Computed values

compound  symmetry  case  functional  remark  result
NbTlNa2O4  I-42m, #121  (110)-plane biaxial strain: -1%  r2SCAN  -  harmonic average of the effective mass of holes over crystal directions 2.051 m₀; E(ε) − E(0) 0.669 meV per atom; mean in-plane stress σ_∥ (positive = tensile) -0.541 GPa
Al6Mg2N  Fm-3m, #225  -  HSE06  -  cell volume per atom 16.1 A^3/atom
Sc2GeO5  C2/c, #15  +2% axial strain in the [010] direction  PBEsol  -  low-frequency dielectric constant 12.2
ZnCdCs4Ge2  C2/m, #12  (001)-plane biaxial strain: -3%  PET-OMAD-S (machine-learned potential)  -  cell volume per atom 37.0 A^3/atom
Sc10Sb3As5Te2  Amm2, #38  -  r²SCAN-L  -  electronic DOS in a window of about ±0.4 eV centered on the Fermi energy 0.286 states/eV per atom
Co6TiGe6  P6/mmm, #191  -  WC  doubtful: it includes the strain energy of another functional's geometry  ΔH_f -0.36 eV/atom
Cd2Mg2Cs4Sb3As  Fmm2, #42  external pressure of 2 GPa  MS-B86bl  -  CBM effective mass 0.21 m₀
Rh3IrHf4As4  P-43m, #215  -  HSE06  doubtful: it includes the strain energy of another functional's geometry  ΔH_f -1.22 eV/atom
Ir2U  Fd-3m, #227  -  PBEsol  -  electronic DOS in a window of about ±0.2 eV centered on the Fermi energy 1.632 states/eV per atom; spin polarization near E_F 39.85 %; Hill-averaged shear modulus G_H 106.1 GPa; E_Hill 280.0 GPa; elastic stiffness coefficient c11 368.9 GPa; elastic stiffness coefficient c12 203.3 GPa
Cd5OTe4  I-4m2, #119  -3.6% axial strain along [001] at fixed cross-section  r2SCAN  -  CBM effective mass 0.09 m₀
MoLi2NaO4  P-421m, #113  -  LDA  doubtful: it includes the strain energy of another functional's geometry  ΔH_f -1.82 eV/atom
TiZr3O8  P-43m, #215  (001)-plane biaxial strain: -2.4%  PBEsol+DMFT  -  largest local d moment surviving at long times in the paramagnet 0.012 μB; largest instantaneous d-shell magnetic moment 1.183 μB
Cu15Pd  P-6m2, #187  -  HSE12s  -  cell volume per atom 12.4 A^3/atom
PdCo2SiO4  Fmm2, #42  (001)-plane biaxial strain: -1.5%  LDA+U  -  largest atomic spin magnetic moment 2.590 μB
LiCa  Pm-3m, #221  -  WC+SOC  -  computed electronic band gap 0.00 eV
HfAg3F7  Cm, #8  -  SevenNet-0 (machine-learned potential)  -  wavenumber of the lowest-lying optical phonon at the Brillouin zone centre (negative if imaginary) 16.84 cm⁻¹
Hf2CN  I41/amd, #141  -  revTPSS  -  electronic DOS in a window of about ±0.4 eV centered on the Fermi energy 0.211 states/eV per atom
MoSnCu6S8  F-43m, #216  under +3.6% shear between [110] and [001]  r2SCAN  -  computed electronic band gap 0.78 eV
C4H8N10O8  P-1, #2  (010)-plane biaxial strain: +1.6%  r²SCAN+D3(BJ)  -  maximum distance from C to its first-shell neighbors 1.444 Å; (010) out-of-plane strain -1.435 %
Al2InScN4  Cmmm, #65  -  PBEsol  -  wavenumber of the lowest-lying optical phonon at the Brillouin zone centre (negative if imaginary) -95.26 cm⁻¹
NbTaCaBaO6  F-43m, #216  +2% axial strain in the [001] direction  HSE06  -  cell volume per atom 13.3 A^3/atom
SnCoV2  Immm, #71  -  r2SCAN  -  electronic DOS in a window of about ±0.2 eV centered on the Fermi energy 0.904 states/eV per atom; average Fermi velocity 2.941 10⁵ m/s
ZnMg3Ba4  P4/mmm, #123  (001)-plane biaxial strain: +2.4%  TM  -  electronic DOS in a window of about ±0.2 eV centered on the Fermi energy 0.880 states/eV per atom
PtPd2Yb  P4/mmm, #123  (001)-plane biaxial strain: -0.8%  r2SCAN  doubtful  cell parameter along the c axis 4.056 Å; mean distance to the closest neighbouring atom 2.873 Å; shortest bond length from Yb to its first coordination sphere 2.873 Å
Co3PtFe2Re4  P4mm, #99  -  vdW-DF-cx  doubtful  computed electronic band gap 0.00 eV
Ag5Ti  Cmmm, #65  -  r2SCAN  -  cell volume per atom 17.3 A^3/atom
AgCrTi2  P4/mmm, #123  -  MACE-MPA-0 (machine-learned potential)  doubtful: it relaxed to a cell whose proportions differ from the given one's by over 8%  cell volume per atom 15.6 A^3/atom
C7H4Br2O  P21/m, #11  (010)-plane biaxial strain: +3%  HSE06+D3  -  unit cell dimension a 4.211 Å; b 14.66 Å; cell parameter along the c axis 6.327 Å; crystal density 2.245 g/cm3; mean distance to the closest neighbouring atom 1.259 Å; shortest bond length from H to its first coordination sphere 1.084 Å
RhNb  Pmma, #51  -  PBEsol  -  electronic DOS in a window of about ±0.4 eV centered on the Fermi energy 0.886 states/eV per atom
Zn3Ni6V2Ta  Cmmm, #65  -  r2SCAN  -  electronic DOS in a window of about ±0.4 eV centered on the Fermi energy 0.620 states/eV per atom; Hill-averaged shear modulus G_H 86.83 GPa; E_Hill 226.6 GPa; Poisson's ratio (Hill) 0.305; polycrystalline longitudinal sound velocity 5.677 km/s; transverse wave speed c_T in a polycrystalline solid 3.009 km/s
Co4CuNi2Pt  P4mm, #99  -  EAM (force field)  -  cell volume per atom 11.6 A^3/atom
Ga2PdPtZr2  P-6m2, #187  -  OFR2  -  cell volume per atom 16.7 A^3/atom